| formula | symmetry | system | theory | remark | density of states within about 0.2 eV of the Fermi level [states/eV per atom] |
|---|---|---|---|---|---|
| NaCl-type BiSc(001) surface | - | t<sub>film</sub> = 12.0 Å | GGA-PBEsol | - | 0.205 |
| orthorhombic FeB<sub>4</sub>(001) surface | - | t<sub>film</sub> = 6.0 Å | GGA-PBE | doubtful | 0.469 |
| trigonal NiRu<sub>2</sub>(11-20) surface | #164 | t<sub>film</sub> = 3.9 Å | GGA-PBE | - | 1.372 |
| B82-Zr2Al | P63/mmc | (11-20) surface, 4.9 Å film | GGA-PBEsol | - | 1.614 |
| HfTe2 | P-3m1 | sheet, 1 layer | optB88-vdW | - | 0.284 |
| monoclinic SnTaSe<sub>4</sub> | #10 | nanosheet, thickness of 3 layers | DFT-LDA | - | 0.418 |
| rhombohedral Ru<sub>2</sub>N(11-20) surface | #166 | t<sub>film</sub> = 4.1 Å | r2SCAN meta-GGA | - | 0.997 |
| monoclinic MoW<sub>2</sub>GeSi<sub>5</sub>(010) surface | #8 | t<sub>film</sub> = 4.6 Å | GGA-PBE | - | 0.592 |